[GGA-PBEsol] Al6PAs4Sb in Pm, #6, germanium dopant on an antimony site (GeSb), 1 in every 4 substituted: calculated widest gap near the Fermi level = 0.486 eV, calculated gap between filled and empty levels = 0.000 eV